First-principles data

| Formula | Symmetry | System | Method | Remark | Result |
|---|---|---|---|---|---|
| bare Mo(110) surface | - | bis(tert-butylimido)bis(dimethylamido)molybdenum adsorbed on a full inhibitor layer of acetylacetone (enol) (bound by Hacac → C5H7O2* + ½ H2; 3.3 per nm²), at a gas pressure of 10 Pa, in a 1.54 nm² simulation cell | transition-state theory on optB88-vdW//r²SCAN+rVV10 | not checked against measurements; with estimated vibrations | log10 of the equilibrium fractional coverage by the intact molecule, ignoring reactions (250 °C) -7.2 |
| splitting of surface-bound CH2 into surface-bound CH and one hydrogen adatom on the nickel/silicon-terminated (010) face of NiSi (b the shortest axis, c the longest) | - | - | r²SCAN+rVV10//rev-vdW-DF2 | the same calculation in rev-vdW-DF2 missed its lab check | activation barrier from the adsorbed reactant 0.87 eV |
| amorphous multicomponent oxide with In, Ga and Zn cations in a mole ratio of 2:1:2 | - | In atom (bonded to 5 O at 2.04 to 2.26 Å), melt-quench model no. 3, without defects | r²SCAN with semicore states | such values missed their lab check, which had only other elements; a learned potential made the glass | quadrupole coupling C_Q of ¹¹⁵In 336 MHz |
| Ga1 In1 O4 Zn1 | P2/m, #10 | H interstitial defect neighboring an In-site vacancy, row-ordered Ga/Zn, charge state -2, at the In site coordinated by 6 O (2.15–2.21 Å) | r²SCAN | such values missed their lab check, which had only other elements | initial-state In 3d binding-energy shift from the perfect crystal (mean over 2 atoms 2.9 Å from the defect's centre) -0.53 eV; initial-state Zn 2p binding-energy shift from the perfect crystal (one atom 3.1 Å from the defect's centre) -0.29 eV; initial-state In 3d binding-energy shift from the perfect crystal (one atom 3.2 Å from the defect's centre) -0.82 eV; initial-state In 3d binding-energy shift from the perfect crystal (one atom 3.3 Å from the defect's centre) -0.82 eV; initial-state In 3d binding-energy shift from the perfect crystal (one atom 3.6 Å from the defect's centre) -0.97 eV; initial-state In 3d binding-energy shift from the perfect crystal (one atom 3.7 Å from the defect's centre) -0.97 eV |
| α-AlF3(01-12) with one added AlF3 unit | - | ligand transfer F* + Sn(acac)2 → acac* + SnF(acac), which hands acac to the added Al atom (originally bonded to 5 F), 1.92 nm² cell | r²SCAN+rVV10 | - | zero-point correction to the activation barrier (from the adsorbed state) -0.02 eV; zero-point correction to the transition-state energy (relative to the separated reactants) -0.02 eV; zero-point correction to the adsorption energy before reaction 0 eV |
| bare wurtzite ZnO(10-10) | - | ligand transfer O* + Hacnac → O-H* + acnac* (acnac = 4-iminopent-2-en-2-olate), which hands acnac to a top Zn atom (originally bonded to 3 O), 1.34 nm² cell | HSE06-D3(BJ)//r²SCAN+rVV10 | not checked against measurements | activation barrier (from the adsorbed state) 0.19 eV; transition-state energy (relative to the separated reactants) -1.56 eV; reverse barrier 0.09 eV |
| interstitial H in non-crystalline In-Ga oxide of metal ratio In:Ga = 3:1 | - | model 5 (180 atoms/cell) | DD-PBE0 + transition-state theory with r²SCAN prefactors | a learned potential made the glass; the activation energy is too high, to judge by measurements | activation energy of the defect's diffusivity (charge +1, 100 to 400 °C) 1.57 eV; log10 of the diffusivity's Arrhenius prefactor in cm²/s (charge +1, 100 to 400 °C) -1.1 |
| Ge (Fd-3m) with Pb on 3.12% of the Ge sites (1.4×10²¹ cm⁻³) | - | periodic array of neutral dopants, at the undoped r2SCAN lattice, no spin-orbit coupling, conduction band edge taken at L | TASK on r²SCAN geometries | not checked against measurements | band velocity relative to the undoped band's (corrected for the array's band folding, conduction band, at the level that one electron per dopant would reach) 1.01; spectral weight kept by the unfolded band (conduction band, at the level that one electron per dopant would reach) 95 %; share of the band on Pb (conduction band, at the level that one electron per dopant would reach) 3.4 %; share of the band on the replaced atom before doping (conduction band, at the level that one electron per dopant would reach) 3.1 % |
| Ga1 P1 | F-43m, #216 | antiphase domain boundary on (110), with in-plane displacement from the ideal configuration, n-type, carrier density 10×10²⁰ cm⁻³ | r²SCAN | - | expansion normal to the fault 0.049 Å |
| alpha-GeTe | - | N interstitial defect | HSE | - | distance from the N atom to its nearest neighbour, Ge (charge -1) 1.90 Å; distance from the N atom to its nearest neighbour, Ge (charge -3) 1.94 Å |
| an isolated pair of neutral Pd and Os atoms | - | lowest electronic state found, relative to the separate atoms | scalar-relativistic r²SCAN | not checked against measurements; lacks spin-orbit coupling, which matters here | interaction energy (1.1 Å apart) 150.3 eV; interaction energy (1.2 Å apart) 92.10 eV; interaction energy (1.3 Å apart) 56.34 eV; interaction energy (1.4 Å apart) 34.34 eV; interaction energy (1.5 Å apart) 20.45 eV; interaction energy (1.6 Å apart) 11.79 eV |
| amorphous InZnO_x (In/Zn = 1/5) | - | O atom (neighbours Zn at 1.96 Å (which has 4 O), Zn at 1.97 Å (4 O), Zn at 2.08 Å (4 O), Zn at 2.18 Å (3 O); 2.72 Å from the defect) at an O vacancy (charge 0; the missing O was bonded to 4 Zn; nearest metals Zn at 1.4 Å, Zn at 1.7 Å, Zn at 2.1 Å, Zn at 2.5 Å and Zn at 3.6 Å) | HSE06 ΔSCF on r²SCAN geometries | not checked against measurements; a learned potential made the glass | core-level O 1s binding-energy shift (relative to its element's mean in the defect-free film) -0.07 eV |
| rutile-phase TiO2 containing 2 Ga in place of Ti and 1 vacant O site per 8 formula units | - | coherent (110) epitaxy on SnO2, most stable of the configurations tested, P1, ideal rutile setting with a ≤ b | DFT-LDA | the same calculation in PBEsol on the r2SCAN+rVV10 structure missed its lab check; for one orientation of the dopants | optical permittivity along a 5.77; optical permittivity along b 5.91; optical permittivity along c 6.42 |
| (31-44) twin in hcp Zr | - | - | GGA-PBEsol | not checked against measurements; a lower structure may exist; the work of separation may be too high; may not be converged; may depend on the cell's size; the boundary is a wide layer | work of separation 3.07 J/m² |
| Al3 Ni5 | Cmmm, #65 | Al self-interstitial, a < b setting | RPBE | not checked against measurements; its lowest form is Al on Ni's site plus Ni interstitial | effective formation energy (stoichiometric crystal at 300 °C) 3.60 eV; binding energy (positive if they attract) (Al on Ni's site and Ni interstitial) 0.16 eV |
| dissociative ionization of gaseous Mo(CO)2(PF3) to Mo(CO)2⁺ + PF3 + 2e⁻ by electron impact | - | - | r²SCAN-D4//ωB97X-D3(BJ) | not checked against measurements | thermochemical threshold energy at 0 K 9.85 eV |